First-principles data

r²SCAN run on NdFeRu (Imma) (remark: 4f levels left out) finished: calculated band gap = 0.00 eV
r2SCAN+rVV10 run on monoclinic As₂TeSe₂ (P2₁/c, no. 14) finished: calculated band gap = 1.23 eV; vs experiment: As2TeSe2 (amorphous): optical gap = 1.0 eV (298 K, glass; edge at 15% transmission, 0.178 cm thick (absorption about 8 cm-1), optical transmission)